DFT results

Si/Ti co-substituted HfO₂ (monoclinic, P21/c) with cation fractions of 3.12% and 3.12%, respectively, zero external stress, random alloy modelled by one Hf₃₀SiTiO₆₄ SQS
functional: r2SCAN
εr^S (static, mean): 18.2
lowest principal static dielectric constant at constant strain: 15.0
intermediate principal static dielectric constant at constant strain: 18.5
highest principal component of the static clamped-strain permittivity: 21.1

gas-phase reaction HfCp2Cl2 + SiF(OH)(OSiH3)2 → Hf(OSiF(OSiH3)2)CpCl2 + CpH, second reactant: a molecular model of a silanol beside a fluoride; surface modeled: silica
functional: ωB97M-V//ωB97X-D3(BJ)
remark: not checked against measurements
298 K activation enthalpy for the singlet channel measured from the separated-reactant asymptote: 39.2 kJ mol⁻¹

initially bare (0001) surface of α-Al₂O₃ after O → 2 Br exchange at 2.9 O sites per nm², removal of one surface atom as AlBr3(g), 1.37 nm² surface cell
functional: r²SCAN+rVV10
remark: not checked against measurements; a rebuilt layer, which a real surface needn't reach; an upper bound
removal energy at the easiest site found, with any ligands taken from the surface: 5.64 eV

cubic boron monoarsenide [F4̄3m, cubic], Sb incorporated on the As sublattice, charge q = 0, n_def = 1×10²⁰ cm⁻³
functional: PBEsol (partly with r²SCAN force constants) + T-matrix and Boltzmann transport
remark: the same calculation in r2SCAN missed its lab check
LTC at 300 K with the defect modelled solely by its mass difference ΔM: 226 W/(m·K)
phonon thermal conductivity at 300 K with defect-induced force-constant changes but no mass difference: 659 W/(m·K)

aqueous cleavage of the Ge-F bond of [GeF5-F]²⁻ by acid hydrolysis with H3O⁺, 3 further explicit waters, etchant at 1 mol/L, an alternative to the lowest path found, dissociative path
functional: PBE0-D3(BJ)/SMD//B3LYP-D4
remark: this method missed its lab check; the vibrations don't confirm a saddle
largest free energy barrier at 25 °C measured from the reactants or any preceding minimum: 70.7 kJ mol⁻¹

single Ti atom on free-standing ML 1T-PtS₂ with a top-bottom S vacancy pair at the shortest possible separation
functional: r²SCAN+rVV10
remark: not checked against measurements; may not be converged; the empty opening is metastable; a trap on the path costs more to leave
activation energy for penetration of the sheet from the site where it lands: 0.34 eV

alpha-germanium, As-As pair (As_Ge–As_Ge), at the measured lattice, charge 0, atom: Ge with 3 Ge at 2.44 to 2.46 Å and 1 As at 2.47 Å, 2.5 Å from the defect
functional: PBEsol ΔSCF on r²SCAN geometries
remark: such values missed their lab check; one k-point can split like atoms by about 0.3 eV
EB(Ge 2p) − EB(Ge 2p, perfect crystal): 0.11 eV

amorphous In-Ga-Zn-O (In:Ga:Zn = 1:1:2), Ga atom (bonded to 4 O at 1.83 to 1.88 Å), pristine, quenched model 5
functional: r²SCAN with semicore states
remark: such values missed their lab check; a learned potential made the glass
nuclear quadrupole coupling constant C_Q of ⁷¹Ga: -10.2 MHz

CuAu-I ordered In₀.₅Ga₀.₅As [P4̄m2, tetragonal], Ir incorporated on the Ga sublattice, net magnetization 1 μB (q = +1), 2 μB (q = 0)
functional: DD-r²SCAN
remark: the spin is unsure
configuration coordinate displacement ΔQ for the +1/0 transition: 2.72 amu^½ Å
peak atomic displacement for the +1/0 charge-state pair: 0.11 Å

one La interstitial in carbon-doped oxide (SiCOH) with one in four bridges being CH₂, charge +1, Fermi level at the gap centre, ⟨lowest-energy site⟩ averaged over the simulation cells
functional: r2SCAN
remark: not checked against measurements; the glass is a bond-switching model
dissolution energy relative to bulk La: -0.39 eV
solution energy relative to an isolated La atom: -4.31 eV

methylated amorphous SiO₂ with 2.8 Si-CH₃/nm² and 1.4 OH/nm² (model of SiOCH), reaction O-H* + Ru(EtCp)2 → O-Ru(EtCp)* + EtCpH (Ru(EtCp)2 = bis(ethylcyclopentadienyl)ruthenium) at a full inhibitor layer of bis(dimethylamino)dimethylsilane (bound by SiMe2(NMe2)2 + H* → SiC4H12N* + C2H7N; 0.7 per nm²), at a gas pressure of 10 Pa, in a 1.45 nm² simulation cell
functional: transition-state theory on ωB97M-V//r²SCAN+rVV10
remark: not checked against measurements; an unconfirmed saddle; one patch of a glass that a learned potential made; the slab may have a lower form; with estimated vibrations
base-10 logarithm of the per-site net rate in s⁻¹ at 150 °C, assuming no competing reactions: -24.0
base-10 logarithm of the per-site net rate in s⁻¹ at 250 °C, assuming no competing reactions: -19.3
base-10 logarithm of the per-site net rate in s⁻¹ at 350 °C, assuming no competing reactions: -16.4

InGaZnO₄ (amorphous, quench rate = 270 K/ps), O atom (bonded to 1 In and 3 Zn at 1.97 to 2.12 Å), pristine, quenched model 7
functional: HSE06 on r²SCAN geometries
remark: such values missed their lab check; a learned potential made the glass
nuclear quadrupole coupling constant C_Q of ¹⁷O: 1.94 MHz

NH₂OH-induced Mo-O bond rupture in the MoO₂(OH)-OMoO₂OH cluster model of MoO₃ in aqueous media with the reagent's O as the donor atom, 3 extra explicit H2O, [etchant] = 1 M, incoming ligand coordinates to the metal first
functional: ωB97M-V/C-PCM//B3LYP-D4
remark: this method missed its lab check; in ωB97M-V/SMD it lies below a neighboring minimum, so is no barrier from that side; includes the metal's uptake of water; the metal may hold too few waters; forms with a further bridge, which can be much lower, were left out
ΔG_TS2 (Mo-O breaking + H transfer, T = 25 °C, relative to the free reactants): 5.8 kJ mol⁻¹

titanium disilicide [Fddd, orthorhombic], anti-site disordering, S_LRO = 0.74, versus 1 for the ordered crystal and 0 for random site occupancy, static ions, orientational average
functional: PBEsol + Kubo-Greenwood
remark: not checked against measurements
ρ_res: 154 micro-ohm cm

rhombohedral germanium monotelluride, Fe incorporated on the Ge sublattice
functional: r²SCAN+rVV10
number of unpaired electrons in the 0 charge state: 4
number of unpaired electrons in the -1 charge state: 3
local magnetic moment on the Fe atom in charge state 0, within its PAW sphere: 3.35 μ_B
local magnetic moment on the Fe atom in charge state -1, within its PAW sphere: 2.94 μ_B

the gas-phase ion-pair formation e⁻ + Sc(SiH3)3 → Sc(SiH3)2⁺ (rearranged) + SiH3⁻ + e⁻
functional: PBE0-D3(BJ)//ωB97X-D3(BJ)
remark: not checked against measurements
Eth (thermochemical, 0 K): 6.82 eV

(1̄11)-oriented monoclinic HfO₂ after surface hydroxylation (2.3 × 10¹⁴ terminal and 2.3 × 10¹⁴ bridging OH groups/cm²), Cl atom (bonded to Hf; one of 2 alike) of intact adsorbed HfCl4, surface concentration Γ = 0.76 nm⁻²
functional: HSE06 ΔSCF on r²SCAN+rVV10 geometries
remark: not checked against measurements; partly dissociated, with a bond stretched by over 18%; at best metastable, as a reacted form is lower; a bond of the surface opens
Cl 2p3/2 core-electron binding energy shift (ΔCEBE) relative to Cl bound to Hf in an isolated HfCl₄ molecule: -2.95 eV

Σ3 (112) symmetric tilt grain boundary about the [11̄0] axis in CsCl-type RuAl, with Ru substituting for Al, 2.29 solute atoms/nm²
functional: PBEsol + Landauer transport
remark: the same calculation in r2SCAN missed its lab check on pure metals' clean boundaries; may not be converged
increase in resistance-area product over the clean boundary: 0.455 fΩ m²
resistance–area product (RA): 1.08 fΩ m²
⟨R⟩, average electron reflection probability: 59.6 %
G/A (Landauer): 0.5529 ×10¹⁵ S/m²

gaseous Ta(OEt)2, name: diethoxotantalum
functional: PBE0-D3(BJ)//ωB97X-D3(BJ)
remark: not checked against measurements; a ground state's spin is unsure
first vertical ionization energy: 6.48 eV
adiabatic ionization potential: 6.30 eV
vertical first electron affinity: 0.32 eV
adiabatic electron affinity (EA_a): 0.41 eV
anion VDE: 0.44 eV

amorphous In-Ga-Zn-O (In:Ga:Zn = 4:2:3), O atom (neighbours Ga at 1.84 Å (which has 4 O), Ga at 1.86 Å (4 O), Ga at 1.94 Å (5 O)), quenched structure 4, no defects, broadening of 1 eV, energy axis shifted so the ZnO peak matches experiment
functional: r²SCAN with half a core hole
remark: not checked against measurements; a learned potential made the glass
O K-edge XANES peak height (absolute cross section, peak 1 of 2): 1.26 Mb
O K-edge XAS peak cross-section (peak 2 of 2): 0.96 Mb

unsupported 8-cation-layer slab model of the (101̄0) surface of α-Al₂O₃ (corundum, R3̄c), indexed on a 4.8 × 4.8 × 13.0 Å cell, 2×1 cell, bare, doped with 1 Y for Al per 123 Å² cell, dopants in the second cation layer
functional: PBEsol on r²SCAN+rVV10 geometries
remark: not checked against measurements
solution energy (taking up bixbyite Y2O3 and giving off corundum): -0.913 eV per Y
doping-induced change in the vacuum level difference (dopant-side surface minus opposite surface): 0.08 eV

polar Pca2₁ ZrO₂ with cation-site fractions of 6.25% Y and 6.25% Nb, stress-free, one Zr₂₈Y₂Nb₂O₆₄ SQS, homogeneous ferroelectric reversal along the tetragonal-mediated path
functional: HSE06 on r²SCAN+rVV10 geometries
remark: not checked against measurements; probably an upper bound
polarization reversal barrier: 28.5 meV per formula unit

rutile-type TiO₂, (101) thin film, in-plane strain 50% of that for lattice matching to RhO₂, film space group P21/c
functional: r²SCAN+rVV10
remark: not checked against measurements
strain-induced energy change ΔE from the zero-stress state: 3.7 meV per formula unit
mean in-plane stress σ∥ (tension positive): -2.6 GPa
film in-plane strain set through the basal cell parameter (positive in tension): -1.22 %
in-plane epitaxial strain applied through c (positive for tension): 2.28 %

MoO2Cl adsorbed on Mo/Si-terminated tetragonal MoSi2(110)
functional: r²SCAN+rVV10//rev-vdW-DF2
remark: the same calculation in rev-vdW-DF2 missed its lab check
adsorption energy E_ads (negative = bound): -4.57 eV
formation energy referenced to solid Mo and gas-phase HCl, H₂O and H₂: -2.63 eV